{"compound": "Pb3GeO5", "space_group": "P21", "system": "chlorine substitutional on oxygen, 2a position with (x, y, z) = (0.12, 0.69, 0.89)", "method": "r²SCAN with HSE06 band edges", "trap level E_t − E_v (+1/0) [eV]": 3.27, "donor ionization energy (+1/0) [eV]": 0.03}
{"compound": "wurtzite-stannite Cu2HgGeS4", "space_group": "Pmn21", "system": "germanium vacancy defect", "method": "r²SCAN with HSE06 band edges", "remark": "further charges may be stable", "trap level E_t − E_v (+2/0) [eV]": 0.35, "trap depth E_c − E_t (+2/0) [eV]": 0.83}
{"compound": "α-alumina", "system": "hafnium–fluorine complex (Hf_{Al}–F_{O})", "method": "HSE06", "trap level E_t − E_v (+2/+1) [eV]": 5.98, "trap depth E_c − E_t (+2/+1) [eV]": 2.13, "trap level E_t − E_v (+1/0) [eV]": 6.34, "donor ionization energy (+1/0) [eV]": 1.77, "acceptor ionization energy (0/−1) [eV]": 6.64, "trap depth E_c − E_t (0/−1) [eV]": 1.46}
{"compound": "HgIn4As4Se", "space_group": "R3m", "system": "carbon substitutional on arsenic, 3a position with (x, y, z) = (0, 0, 0.25)", "method": "r²SCAN+rVV10 with HSE06 band edges", "acceptor ionization energy (0/−1) [eV]": 0.03, "trap depth E_c − E_t (0/−1) [eV]": 0.27}
{"compound": "NaLaGa4S8", "space_group": "Fddd", "system": "La on Ga's site, site 32h at 0.09 0.3 0.25", "method": "HSE06", "trap level E_t − E_v (+2/+1) [eV]": 0.40, "trap depth E_c − E_t (+2/+1) [eV]": 2.82, "trap level E_t − E_v (+1/0) [eV]": 0.62, "donor ionization energy (+1/0) [eV]": 2.60}
{"compound": "TiFeRhAl", "space_group": "F-43m", "system": "Si on Al's site", "method": "r²SCAN with HSE06 band edges", "trap level E_t − E_v (+1/0) [eV]": 1.29, "donor ionization energy (+1/0) [eV]": 0.00}
{"compound": "Zn5SeS4", "space_group": "I-4m2", "system": "selenium-on-zinc antisite, Wyckoff position 4e at (0, 0, 0.2)", "method": "r²SCAN with HSE06 band edges", "trap level E_t − E_v (+2/+1) [eV]": 0.34, "trap depth E_c − E_t (+2/+1) [eV]": 2.71, "trap level E_t − E_v (+1/0) [eV]": 0.78, "donor ionization energy (+1/0) [eV]": 2.26, "acceptor ionization energy (0/−1) [eV]": 2.10, "trap depth E_c − E_t (0/−1) [eV]": 0.94}
{"compound": "zinc-blende ZnS", "space_group": "F-43m", "system": "interstitial Zn", "method": "DD-RSH-CAM", "remark": "further charges may be stable", "trap level E_t − E_v (+2/0) [eV]": 3.34, "trap depth E_c − E_t (+2/0) [eV]": 0.74}
{"compound": "tetragonal lead titanate", "space_group": "P4mm", "system": "hydrogen interstitial", "method": "DD-RSH-CAM", "trap level E_t − E_v (+1/0) [eV]": 2.78, "donor ionization energy (+1/0) [eV]": 1.07, "acceptor ionization energy (0/−1) [eV]": 3.68, "trap depth E_c − E_t (0/−1) [eV]": 0.17}
{"compound": "Mg3MoN4", "space_group": "Pmn21", "system": "carbon substitutional on nitrogen, on the 4b lattice site at 0.23, 0.68, 0.6", "method": "HSE06", "trap level E_t − E_v (+1/0) [eV]": 0.94, "donor ionization energy (+1/0) [eV]": 3.31, "acceptor ionization energy (0/−1) [eV]": 1.65, "trap depth E_c − E_t (0/−1) [eV]": 2.60}
{"compound": "PbFCl-type neodymium oxychloride", "system": "chlorine-on-oxygen antisite", "method": "HSE06", "remark": "further charges may be stable; 4f levels left out", "trap level E_t − E_v (+1/0) [eV]": 5.76, "donor ionization energy (+1/0) [eV]": 0.31}
{"compound": "monoclinic ZrO2", "space_group": "P21/c", "system": "Ca on Zr's site next to Nb on Zr's site", "method": "r2SCAN", "remark": "the host may rearrange around Ca_Zr–Nb_Zr(+1)", "trap level E_t − E_v (+1/−1) [eV]": 0.31}
{"compound": "hexagonal rubidium antimonide", "system": "rubidium self-interstitial", "method": "HSE06", "trap level E_t − E_v (+1/0) [eV]": 0.63, "donor ionization energy (+1/0) [eV]": 0.02}
{"compound": "spodumene (LiAlSi2O6)", "system": "aluminum vacancy defect", "method": "r²SCAN with HSE06 band edges", "trap level E_t − E_v (−2/−3) [eV]": 3.62, "trap depth E_c − E_t (−2/−3) [eV]": 3.93}
{"compound": "Cs2Rb3Br5", "space_group": "C2/m", "system": "cesium self-interstitial", "method": "HSE06", "trap level E_t − E_v (+1/0) [eV]": 4.99, "donor ionization energy (+1/0) [eV]": 0.21}
{"compound": "lead tetraborate", "space_group": "Pmn21", "system": "beryllium substitutional on boron, on the 4b lattice site at 0.25, 0.82, 0.97", "method": "r²SCAN with HSE06 band edges", "remark": "further charges may be stable", "acceptor ionization energy (0/−1) [eV]": 0.84, "trap depth E_c − E_t (0/−1) [eV]": 4.78}
{"compound": "lithium scandate", "space_group": "I41/amd", "system": "hydrogen interstitial", "method": "r²SCAN with HSE06 band edges", "trap level E_t − E_v (+1/−1) [eV]": 4.31, "trap depth E_c − E_t (+1/−1) [eV]": 1.44}
{"compound": "KC3O4N3", "space_group": "C2/m", "system": "N vacancy, site 8j at 0.11 0.26 0.79", "method": "r²SCAN with HSE06 band edges", "acceptor ionization energy (0/−1) [eV]": 1.26, "trap depth E_c − E_t (0/−1) [eV]": 0.35}
{"compound": "chromatite (calcium chromate)", "system": "fluorine substitutional on oxygen", "method": "r²SCAN with HSE06 band edges", "trap level E_t − E_v (+1/0) [eV]": 2.32, "donor ionization energy (+1/0) [eV]": 1.38}
{"compound": "wurtz-kesterite Ag2ZnSiS4", "system": "lithium substitutional on zinc", "method": "HSE06", "trap level E_t − E_v (+1/0) [eV]": 0.05, "donor ionization energy (+1/0) [eV]": 2.91, "acceptor ionization energy (0/−1) [eV]": 0.17, "trap depth E_c − E_t (0/−1) [eV]": 2.78}
{"compound": "Na2PtSe2", "space_group": "Cmc21", "system": "interstitial Na", "method": "r²SCAN with HSE06 band edges", "trap level E_t − E_v (+1/0) [eV]": 1.76, "donor ionization energy (+1/0) [eV]": 0.06}
{"compound": "Ag3TaS4", "space_group": "P-43m", "system": "tungsten substitutional on tantalum", "method": "HSE06", "trap level E_t − E_v (+1/0) [eV]": 1.15, "donor ionization energy (+1/0) [eV]": 1.63, "acceptor ionization energy (0/−1) [eV]": 2.45, "trap depth E_c − E_t (0/−1) [eV]": 0.33}
{"compound": "GaAl4P5", "space_group": "Imm2", "system": "phosphorus-on-gallium antisite", "method": "DD-RSH-CAM", "trap level E_t − E_v (+2/+1) [eV]": 1.41, "trap depth E_c − E_t (+2/+1) [eV]": 1.04, "trap level E_t − E_v (+1/0) [eV]": 1.57, "donor ionization energy (+1/0) [eV]": 0.88, "acceptor ionization energy (0/−1) [eV]": 2.43, "trap depth E_c − E_t (0/−1) [eV]": 0.02}
{"compound": "cubic perovskite strontium metasilicate", "system": "carbon substitutional on oxygen", "method": "r²SCAN with HSE06 band edges", "remark": "further charges may be stable", "trap level E_t − E_v (+4/0) [eV]": 2.03, "trap depth E_c − E_t (+4/0) [eV]": 2.68, "acceptor ionization energy (0/−1) [eV]": 3.56, "trap depth E_c − E_t (0/−1) [eV]": 1.15, "trap level E_t − E_v (−1/−2) [eV]": 4.41, "trap depth E_c − E_t (−1/−2) [eV]": 0.30}
{"compound": "wurtzite GaN", "space_group": "P63mc", "system": "As on N's site next to interstitial F", "method": "HSE06", "remark": "the host may rearrange around As_N–F_i(+1); As_N–F_i can rearrange into a lower defect; the host may rearrange around As_N–F_i(+3)", "trap level E_t − E_v (+3/+1) [eV]": 0.77, "trap depth E_c − E_t (+3/+1) [eV]": 2.43}
{"compound": "barium tungstate-II", "system": "promethium substitutional on barium, Wyckoff position 4e at (0.5, 0.56, 0.85)", "method": "HSE06", "remark": "further charges may be stable; 4f levels left out", "trap level E_t − E_v (+1/0) [eV]": 4.37, "donor ionization energy (+1/0) [eV]": 0.77}
{"compound": "SiSe2", "space_group": "P21/c", "system": "Si on Se's site, site 4e at 0.16 0.03 0.2", "method": "DD-RSH-CAM", "trap level E_t − E_v (−1/−2) [eV]": 3.11, "trap depth E_c − E_t (−1/−2) [eV]": 0.65}
{"compound": "2H-molybdenum disulfide", "system": "phosphorus substitutional on molybdenum", "method": "HSE06", "remark": "further charges may be stable", "acceptor ionization energy (0/−1) [eV]": 0.44, "trap depth E_c − E_t (0/−1) [eV]": 1.01}
{"compound": "CaYCuTeSe2", "space_group": "Cmcm", "system": "fluorine substitutional on selenium", "method": "HSE06", "trap level E_t − E_v (+1/0) [eV]": 1.42, "donor ionization energy (+1/0) [eV]": 0.04}
{"compound": "tetragonal germanium dioxide", "system": "oxygen divacancy (v_{O}–v_{O})", "method": "r2SCAN", "remark": "v_O–v_O(+4) may not be converged", "trap level E_t − E_v (+4/+2) [eV]": 0.34}
{"compound": "Cd2ZnTe3", "space_group": "Cc", "system": "cadmium self-interstitial", "method": "r²SCAN+rVV10 with HSE06 band edges", "remark": "further charges may be stable", "trap level E_t − E_v (+2/+1) [eV]": 1.33, "trap depth E_c − E_t (+2/+1) [eV]": 0.43, "trap level E_t − E_v (+1/0) [eV]": 1.40, "donor ionization energy (+1/0) [eV]": 0.36}
{"compound": "GeSi2O6", "space_group": "C2/c", "system": "hydrogen interstitial", "method": "DD-RSH-CAM", "trap level E_t − E_v (+1/−1) [eV]": 6.76, "trap depth E_c − E_t (+1/−1) [eV]": 3.08}